compound; space group; case; functional; remark; result
Cu₂Al₃; P3̄m1; Cl interstitial (Clᵢ), displacing one Cu atom from its lattice site; RPBE + defect scattering theory; "not checked against measurements; less reliable, as a host atom has left its site"; residual resistivity in the dilute limit (averaged over directions) 27.0 μΩ cm per at.%
Al3Sc; Pm-3m; interstitial C next to a vacancy of Al; LAK + defect scattering theory; not checked against measurements; residual resistivity in the dilute limit 18.2 μΩ cm per at.%
Al₈Mo₃; C2/m; complex of an Al monovacancy and a C interstitial (V_Al–Cᵢ), V_Al(4i) whose nearest Al neighbor lies at 2.65 Å, β = 101°; RPBE + defect scattering theory; "not checked against measurements; only the initial slope, as a whole at.% may add far less; may not be converged with the cell's size"; residual resistivity in the dilute limit (averaged over directions) 1870 μΩ cm per at.%
NiAl; Pm3̄m; C_Al-derived rearranged defect; RPBE + defect scattering theory; "not checked against measurements; a host atom left its site as it relaxed"; residual resistivity in the dilute limit 11.1 μΩ cm per at.%